DFT results

Ba6RhPd2Au (R3), Pt substituting for Rh, 1 in 4 / MACE-MPA-0 (machine-learned potential) / energy of substitution: -1.39 eV
NiV2Se6 (C2/m), substitutional hafnium on the vanadium site, site fraction 1/6 / PET-MAD-S 1.6 (machine-learned potential) (remark: doubtful: it includes the strain energy of another functional's geometry) / energy of substitution: -1.47 eV
rhombohedral Bi (R-3m), Co substituting for Bi, 1 in 32 / DFT (r2SCAN) / energy of substitution: 2.57 eV
MgNiP (P63/mmc), substitutional selenium on the phosphorus site, site fraction 1/8 / DFT (r2SCAN) / energy of substitution: 0.15 eV
monoclinic BaIrO3 (C2/m), substitutional tin on the iridium site (site 2 of 4), site fraction 1/6 / r2SCAN+rVV10 (remark: doubtful: it includes the strain energy of another functional's geometry) / energy of substitution: -2.04 eV
Sc2NbSi2 (P4/mbm), substitutional hafnium on the niobium site, site fraction 1/6 / PET-OMat-S (machine-learned potential) / energy of substitution: -0.05 eV
In4Ga2P3As3 (Pm), substitutional magnesium on the gallium site (next to 1 As and 3 P), site fraction 1/4 / DFT (PBEsol) / energy of substitution: 0.07 eV
RbKAg2Te2 (P-3m1), substitutional lead on the silver site, site fraction 1/8 / hybrid DFT (HSE06) (remark: doubtful: it includes the strain energy of another functional's geometry) / energy of substitution: 1.44 eV
NaPbIrH6 (F-43m), substitutional nickel on the iridium site, site fraction 1/4 / DFT-LDA (remark: doubtful: it includes the strain energy of another functional's geometry) / energy of substitution: 2.38 eV
Ba3MgAg2 (P4/mmm), substitutional platinum on the silver site, site fraction 1/8 / r2SCAN+SOC / energy of substitution: -1.00 eV
monoclinic H2CdO2, substitutional gallium on the cadmium site, site fraction 1/6 / hybrid DFT (HSE06) / energy of substitution: 0.01 eV
Ba2TaNbO6 (Fm-3m), Fe substituting for Ta, 1 in 4 / optB88-vdW (remark: doubtful: it includes the strain energy of another functional's geometry) / energy of substitution: 2.40 eV